Computed values

compound & space group & case & theory & remark & result \\
\hline
alpha-Al2O3 & R-3c & Cl on O's site next to Cl on O's site, charge +2 & r2SCAN & - & Bader charge of one Al atom 1.8 Å from the defect center 2.50 e; Bader charge of one O atom 1.8 Å from the defect center -1.66 e; Bader charge of one O atom 2.2 Å from the defect center -1.67 e; average net Bader charge of 2 oxygen atoms at a distance of 2.3 Å from the defect centre -1.65 e; average net Bader charge of 2 aluminum atoms at a distance of 2.7 Å from the defect centre 2.50 e; Bader charge of one Al atom 3.0 Å from the defect center 2.49 e \\
2H-aluminum nitride & - & H$_\text{i}$–V$_\text{N}$ center, in the q = -2 charge state & r2SCAN & the vacancy's electrons may be shared out unevenly & average net Bader charge of 2 aluminum atoms at a distance of 1.4 Å from the defect centre 2.25 e; average net Bader charge of 2 aluminum atoms at a distance of 2.5 Å from the defect centre 1.15 e; Bader charge of one N atom 2.5 Å from the defect center -2.39 e; average net Bader charge of 3 nitrogen atoms at a distance of 2.6 Å from the defect centre -2.40 e; Bader charge of one Al atom 2.6 Å from the defect center 2.39 e; Bader charge of one Al atom 2.7 Å from the defect center 2.40 e \\